Computed values

Q: What does r²SCAN+rVV10 give for Cs₂AlBi₂ (space group Pnma, No. 62)?
A: The volume is 44.6 Å³ per atom.

Q: What does HSE06 give for IrZnAl (space group I4mm, No. 107)?
A: The volume is 13.7 Å³ per atom.

Task: estimate the r²SCAN+rVV10 result for NaGeS2 (space group R-3m).
Answer: volume 19.0 Å³ per atom

Task: estimate the r²SCAN+U result for Sr₃LaAgMn₂O₉ (space group P321, No. 150).
Answer: volume 13.2 Å³ per atom

Q: What does r²SCAN give for TaVB2 (space group Amm2)?
A: The volume is 10.2 Å³ per atom.

Q: What does r²SCAN give for ScTaIr₂BiSb (space group I4̄, No. 82)?
A: The volume is 20.9 Å³ per atom.

Task: estimate the r²SCAN+rVV10 result for NaTlCl₂ (space group R3̄m, No. 166).
Answer: volume 26.4 Å³ per atom

Task: estimate the r²SCANh result for Y₂Sc₂Te₂Se₃S₂ (space group P1̄, No. 2).
Answer: volume 26.1 Å³ per atom

Task: estimate the r²SCAN+rVV10 result for Lu₂PSe (space group P6₃/mmc, No. 194).
Answer: volume 21.5 Å³ per atom

Q: What does r²SCAN give for LiLaPt₂O₄ (space group P4₂/mmc, No. 131)?
A: The volume is 12.5 Å³ per atom.

Q: What does r²SCAN give for KYHf₃CN₄ (space group P6₃mc, No. 186)?
A: The volume is 13.8 Å³ per atom.

Q: What does HSE06 give for Ca2ThGeMo2O12 (space group I41/a)?
A: The volume is 12.9 Å³ per atom.